{"compound": "amorphous Ga2O3", "system": "O atom (neighbours Ga at 1.89 Å (which has 4 O), Ga at 1.91 Å (4 O), Ga at 2.01 Å (5 O); 1.68 Å from the defect) at an O vacancy (charge +2; the missing O was bonded to 3 Ga; nearest metals Ga at 1.6 Å, Ga at 2.0 Å, Ga at 2.1 Å, Ga at 3.6 Å and Ga at 3.6 Å), 1 eV broadening, energy scale calibrated to ZnO's measured peak", "method": "LAK with a full core hole on r2SCAN geometries", "remark": "not checked against measurements; a learned potential made the glass; includes a lasting rearrangement of the glass", "peak absorption cross section at the oxygen K edge (1st peak out of 2) [Mb]": 1.18, "cross section at the 2nd of 2 maxima in the O K-edge NEXAFS [Mb]": 0.54}
{"compound": "a-InGaZnO4 cooled at a rate of 3 × 10¹² K/s", "system": "O atom (neighbours Ga at 1.85 Å (which has 4 O), Ga at 1.90 Å (3 O), In at 2.16 Å (5 O); 2.93 Å from the defect) at an O vacancy (charge 0; the missing O was bonded to 1 In, 1 Ga and 1 Zn; nearest metals Ga at 1.6 Å, Zn at 1.6 Å, In at 1.9 Å, Ga at 3.5 Å and Ga at 3.6 Å), 1 eV broadening, energy scale calibrated to ZnO's measured peak", "method": "LAK with a full core hole on r2SCAN geometries", "remark": "not checked against measurements; a learned potential made the glass", "peak absorption cross section at the oxygen K edge (1st peak out of 3) [Mb]": 1.17, "cross section at the 2nd of 3 maxima in the O K-edge NEXAFS [Mb]": 0.84, "O K-edge XANES peak cross-section (peak 3 of 3) [Mb]": 0.52}
{"compound": "bare Cu(100)", "system": "surface Cu atom (bonded to 8 Cu, and to Cl and Zr of the adsorbate; 0.1 Å above the adsorbate-free surface's top heavy atom; one of 4 alike) beside intact adsorbed ZrCl4, coverage 0.99 per nm²", "method": "r2SCAN on r2SCAN+rVV10 geometries", "atoms-in-molecules (AIM) charge on Cu in the ground state [e]": 0.14, "atoms-in-molecules (AIM) charge on Cu with the core vacancy present and its charge counted [e]": 0.63}
{"compound": "RuAl(110) slab, initially bare, with Cl surface coverage of 12.0 atoms per square nanometre", "system": "1.00 nm² cell", "method": "rev-vdW-DF2//r2SCAN+rVV10", "remark": "a rebuilt layer, which a real surface needn't reach; r2SCAN+rVV10 missed its lab check on level shifts; r2SCAN+rVV10's magnetism here may be an artefact", "work function [eV]": 5.42, "work function shift with respect to the unmodified surface [eV]": 0.49}
{"compound": "SiO2 on (11-20) 4H-SiC", "system": "C atom (bonded to 3 Si at 1.77 to 1.79 Å; 2.1 Å from the defect's centre; 2.0 Å into the 4H-SiC from the interface) at a Si vacancy (charge -2; spin moment 2 μB; 3.8 Å into the 4H-SiC from the interface) in a stack", "method": "HSE06 ΔSCF", "remark": "atoms' shifts narrowly missed their lab check; one small model of the interface; the mean of any spin-split line", "C 1s binding energy minus its average over interior sites of the 4H-SiC without the defect [eV]": -2.59}
{"compound": "non-crystalline In-Zn oxide of metal composition In:Zn = 1:2", "system": "O atom (neighbours Zn at 1.93 Å (which has 4 O), Zn at 1.98 Å (4 O), In at 2.02 Å (5 O), Zn at 2.18 Å (5 O)), defect-free, quenched sample 5, 1 eV broadening, energy scale calibrated to ZnO's measured peak", "method": "r2SCAN with a full core hole", "remark": "such values missed their lab check; a learned potential made the glass", "leading-edge position of the O K-edge XAS at σ_abs = 0.25 Mb [eV]": 531.63, "spectral centroid Ec of the oxygen K-edge absorption in the range 528 to 548 eV [eV]": 538.70, "O K-edge XANES peak energy (peak 1 of 2) [eV]": 534.3, "energy of the 2nd of 2 peaks in the O K-edge XANES [eV]": 537.9}
{"compound": "α-cristobalite SiO2(101) with 4.9 single silanols per nm²", "system": "band of the umbrella of CH3 bonded to C (one mode per cell) at the reacting site after the step O-MoCl4* + BEt3 → O-MoEtCl3* + BEt2Cl (earlier: MoCl5 binds at O-H and loses Cl as HCl), 1.6 nm² cell", "method": "r2SCAN+rVV10", "remark": "not checked against measurements; the product may have lower forms", "out-of-plane IR intensity per cell [km/mol]": 9.0}
{"compound": "amorphous As2Se3", "system": "one NO molecule", "method": "r2SCAN+rVV10", "remark": "not checked against measurements; a learned potential made the glass; the search can miss sites where the gas takes an electron or reacts; in some cells a lower path may be missing, or what the saddle joins is unconfirmed, or the gas is partly an ion, which semilocal DFT favours, or the gas only turns or shifts at the saddle, or the barrier is only a lower bound for its path", "median of ETS − E_gas for permeation over 5 cells (TS: highest point of the easiest path through the glass, gas: free-gas reference state) [eV]": 0.44, "permeation barrier height ΔE‡ + ΔZPE (highest point of the easiest path through the glass minus the free gas, median of 5 cells) [eV]": 0.47, "energy barrier for diffusion along the easiest path through the glass (highest point minus lowest-energy site, median of 5 supercells) [eV]": 0.80, "diffusion barrier including zero-point energy, from the lowest-energy site to the top of the easiest path through the glass (median over 5 cells) [eV]": 0.80}
{"compound": "SiO2 on the polar planes of GaN", "system": "Si atom (bonded to 3 O at 1.62 to 1.64 Å and 1 Si at 2.37 Å; 1.4 Å from the defect's centre; 3.5 Å into the amorphous SiO2 from the interface at the Ga face (0001) of GaN) at an O vacancy (charge 0; 2.5 Å into the amorphous SiO2 from the interface at the Ga face (0001) of GaN) in a stack", "method": "PBEsol ΔSCF on HSE06 geometries", "remark": "atoms' shifts narrowly missed their lab check; one small model of the interface; the frozen core made Si's shifts 12% too large in test molecules", "change in the same atom's Si 2p binding energy on introducing the defect [eV]": -0.72, "initial-state contribution to the Si 2p core-level shift relative to the same atom without the defect [eV]": -0.31, "final-state contribution to the Si 2p core-level shift relative to the same atom without the defect [eV]": -0.41}
{"compound": "CH3CH(CH3)NCCH3 adsorbed on Al-terminated Ni2Al3(10-11)", "method": "rev-vdW-DF2", "q_Bader(ads) [e]": -2.24, "work-function difference between the surface with and without the adsorbate, one adsorbate per 1.21 nm² [eV]": -0.41, "highest-frequency harmonic mode of the adsorbate [1/cm]": 3010}
{"compound": "Si4O5N2/Si(001)", "system": "N atom (bonded to 3 Si at 1.75 to 1.88 Å; 2.9 Å from the defect's centre; 2.0 Å into the amorphous Si4O5N2 from the interface) at an N vacancy (charge 0; spin moment 1 μB; 1.6 Å into the amorphous Si4O5N2 from the interface) in a stack", "method": "PBEsol ΔSCF on HSE06 geometries", "remark": "atoms' shifts narrowly missed their lab check; one small model of the interface; the carrier is trapped on other atoms nearby", "initial-state contribution to the N 1s core-level shift relative to the same atom without the defect [eV]": 0.20, "final-state contribution to the N 1s core-level shift relative to the same atom without the defect [eV]": -0.13}
{"compound": "rhombohedral Bi2Se3", "space_group": "R-3m", "system": "P on Bi's site", "method": "DD-RSH-CAM", "distance between P and its nearest neighbor Se in the 0 charge state [Å]": 2.33, "P displacement from the ideal lattice site, charge state 0 [Å]": 0.25}
{"compound": "amorphous HfO2 on amorphous InGaZn4O7", "system": "Hf atom (bonded to 6 O at 2.02 to 2.35 Å and 1 F at 2.17 Å; bonded to the added F; 2.9 Å into the amorphous HfO2 from the interface) at an O vacancy with added F (charge +1; 1.8 Å into the amorphous HfO2 from the interface) in a stack", "method": "PBEsol ΔSCF on HSE06 geometries", "remark": "atoms' shifts narrowly missed their lab check; one small model of the interface; the frozen core made Hf's shifts 21% too large in test molecules", "Hf 4f core-electron binding energy shift (ΔCEBE), zeroed at the interior average of the amorphous HfO2 film without the defect [eV]": 0.24, "initial-state term of the Hf 4f XPS chemical shift, measured from the mean peak position within the amorphous HfO2 layer of the model without the defect [eV]": 0.26, "ΔBE(Hf 4f), final-state component, w.r.t. avg. BE inside defect-free a-HfO2 [eV]": -0.02}
{"compound": "gaseous Ni(thd)2(tmeda)", "system": "from the crystal with space group P21/c, 4 formula units per primitive cell", "method": "rev-vdW-DF2", "permanent electric dipole moment (μ) [D]": 2.95, "average Ni–O bond length [Å]": 2.008, "average Ni–N bond length [Å]": 2.183}
{"compound": "wurtzite GaN", "space_group": "#186", "system": "In_Ga–B_Ga pair, charge 0, C1 symmetry, local vibrational mode: the highest of 7 found about its light atoms", "method": "PBEsol at r2SCAN's lattice", "remark": "the defect has a further local mode, which wasn't calculated; may lie within the host's longitudinal optical band", "harmonic vibrational wavenumber [1/cm]": 775}
{"compound": "added Ir atom in a-HfAl2O5", "system": "charge -1, Fermi level at mid-gap, mean over cells' lowest sites", "method": "HSE06 on r2SCAN geometries", "remark": "not checked against measurements; a learned potential made the glass; the glass settled further in some cells", "solution energy relative to an isolated Ir atom [eV]": -2.12}